{"compound": "Y8In3GaO2", "space_group": "Pm", "method": "SevenNet-l3i5 (machine-learned potential)", "ΔHf [eV per atom]": -1.15}
{"compound": "tetragonal CaPd12Sn3", "space_group": "P4/mmm, tetragonal", "system": "Ga_Sn (site 2 of 2), 1 out of 6", "method": "HSE06", "substitution energy [eV]": 0.37}
{"compound": "orthorhombic palladium tetrafluoride (PdF4)", "space_group": "Fdd2, orthorhombic", "system": "O_F (1-fold site), 3.12% O-doped", "method": "r2SCAN", "net spin magnetic moment per cell [Bohr magnetons]": 1, "maximum spin magnetic moment on a single atom [Bohr magnetons]": 0.846}
{"compound": "CaAl2Te4", "space_group": "I422", "system": "Sb substituting for Te, 1 in 16", "method": "PBEsol", "calculated maximum gap around the Fermi energy [eV]": 0.781, "calculated occupied-unoccupied gap [eV]": 0.042}
{"compound": "cubic Ti6Sn2O", "space_group": "Fm-3m, cubic", "method": "r2SCAN", "average volume per atom [Å³/atom]": 16.0}
{"compound": "monoclinic Pb3Zn2S5", "space_group": "Cm, monoclinic", "system": "S_Pb^{0} (site 3 of 3), 30-site supercell, all Δμ = 0 relative to the elemental phases", "method": "PBEsol", "defect formation enthalpy ΔHf [eV]": 2.06}
{"compound": "L12-ordered CoNi3", "method": "PBEsol", "net spin moment [Bohr magnetons per atom]": 0.92, "experimental value": "CoNi3 (Fm-3m): saturation moment per atom 0.9 μB (extrapolated to 0 K and infinite field, magnetic induction)"}
{"compound": "FrTlCl3", "space_group": "R-3", "method": "PBEsol", "a-axis lattice constant [Å]": 7.895, "unit-cell edge length c [Å]": 18.75}
{"compound": "HfTaCN", "space_group": "P3m1", "method": "PBEsol", "ΔHf [eV per atom]": -1.17}
{"compound": "hexagonal HfV6Sn6 (10-11)", "space_group": "P6/mmm, hexagonal", "system": "8.3 Å thick film", "method": "optB88-vdW", "workfunction [eV]": 4.53}
{"compound": "Mg4NiCu2", "space_group": "R-3m", "system": "neutral Mg-on-Ni antisite, 28-atom cell", "method": "LDA", "density of states within about 0.4 eV of the Fermi energy [states/eV per atom]": 0.342}
{"compound": "Sc4Ru3Si", "space_group": "P4/mmm", "method": "optB88-vdW", "remark": "doubtful: it includes the strain energy of another functional's geometry", "ΔHf [eV per atom]": -0.67}
{"compound": "monoclinic LaY2Lu3O9", "space_group": "Cm, monoclinic", "system": "Vac_O^{0} (next to 2 La and 2 Lu), 30-site supercell, all Δμ = 0 relative to the elemental phases", "method": "PBEsol", "defect formation enthalpy ΔHf [eV]": 6.55}
{"compound": "YPtGa4", "space_group": "Cmcm", "system": "(110) surface, 12.2 Å film", "method": "GAM", "calculated Eg [eV]": 0.00}
{"compound": "KCuH2", "space_group": "C2/m", "system": "(110) surface, 12.5 Å film", "method": "HISS", "ionization potential [eV]": 4.07}
{"compound": "cubic HfPdCuGa (1 1 0)", "space_group": "F-43m, cubic", "system": "4.4 Å thick film", "method": "PBEsol", "workfunction [eV]": 4.33}
{"compound": "rhombohedral Pd2Zn3", "space_group": "R-3m, rhombohedral", "system": "Hg_Zn (next to 6 Pd and 8 Zn), 1 out of 21", "method": "HSE06", "remark": "doubtful", "density of states within about 0.4 eV of the Fermi energy [states/eV per atom]": 0.185}
{"compound": "tetragonal Ti3RuPd4", "space_group": "P4/mmm, tetragonal", "method": "HSE06", "density of states within about 0.2 eV of the Fermi energy [states/eV per atom]": 0.363}
{"compound": "cubic TiMnFeCo", "space_group": "F-43m, cubic", "method": "r2SCAN", "remark": "doubtful", "density of states within about 0.2 eV of the Fermi energy [states/eV per atom]": 0.893, "average vF [10⁵ m/s]": 2.296, "degree of spin polarisation around EF [%]": -30.57, "maximum spin magnetic moment on a single atom [Bohr magnetons]": 3.153}
{"compound": "rhombohedral Ti2Pt3Zn2", "space_group": "R-3m, rhombohedral", "method": "r2SCAN", "average volume per atom [Å³/atom]": 16.1}
{"compound": "tetragonal Ca5Ge3", "space_group": "I4/mcm, tetragonal", "method": "LAK", "remark": "doubtful: the average over energy may be far from the value at the Fermi level itself, and can even change the other way", "density of states within about 0.4 eV of the Fermi energy [states/eV per atom]": 0.469}
{"compound": "Ti2Ni", "space_group": "Fd-3m", "system": "As substituting for Ni, 1 in 8", "method": "r2SCAN", "a-axis lattice constant [Å]": 11.29, "avg. dopant–NN distance (12 neighbors) [Å]": 2.759, "relative variation of the volume per atom [%]": 1.153}
{"compound": "U2Sb2BiAs", "space_group": "P-4m2", "method": "PBEsol", "net spin moment [Bohr magnetons per atom]": 0.57}
{"compound": "tetragonal CoPtZn2", "space_group": "P4/mmm, tetragonal", "system": "Zn_Co^{0}, calculated in a cell of 32 atoms", "method": "r2SCAN+rVV10", "density of states within about 0.4 eV of the Fermi energy [states/eV per atom]": 0.316, "degree of spin polarisation around EF [%]": -12.31, "net spin magnetic moment per cell [Bohr magnetons]": 10.15, "maximum spin magnetic moment on a single atom [Bohr magnetons]": 1.681}
{"compound": "WRuB4", "space_group": "P-6m2", "system": "Mo substituting for W, 1 in 4", "method": "r2SCAN", "substitution energy [eV]": -0.07}
{"compound": "tetragonal Ru2CoAl3", "space_group": "I4/mmm, tetragonal", "system": "Fe_Co, 25% Fe-doped", "method": "PBEsol", "remark": "doubtful", "density of states within about 0.4 eV of the Fermi energy [states/eV per atom]": 0.689}
{"compound": "Ba7Al4Ge9", "space_group": "Fmm2", "system": "neutral Ba vacancy (13-fold site), 40-atom cell", "method": "optB88-vdW", "density of states within about 0.4 eV of the Fermi energy [states/eV per atom]": 0.335}
{"compound": "SbInSeTe2", "space_group": "R3m", "system": "sheet, 2 layers", "method": "r2SCAN+D3(BJ)", "average nearest-neighbour interatomic distance [Å]": 2.924, "thickness between the outermost atoms [Å]": 16.80, "mean interlayer spacing ⟨d⟩ [Å]": 10.02}
{"compound": "RhPoBr", "system": "Vac_Br^{0} in a sheet, calculated in a cell of 36 atoms", "method": "HSE06", "EA [eV]": 4.07}
{"compound": "K2CaCdSb2", "space_group": "P-4m2", "system": "Sn substituting for Sb, 1 in 8", "method": "BLYP", "net spin magnetic moment per cell [Bohr magnetons]": 0.997, "maximum spin magnetic moment on a single atom [Bohr magnetons]": 0.459}
{"compound": "V7Co", "space_group": "Im-3m", "system": "Zr substituting for V (next to 8 V), 1 in 28", "method": "r2SCAN", "a-axis lattice constant [Å]": 5.915, "avg. dopant–NN distance (8 neighbors) [Å]": 2.643, "relative variation of the volume per atom [%]": 1.979}
{"compound": "CrPS3Te", "system": "2D slab", "method": "LDA", "maximum spin magnetic moment on a single atom [Bohr magnetons]": 2.901}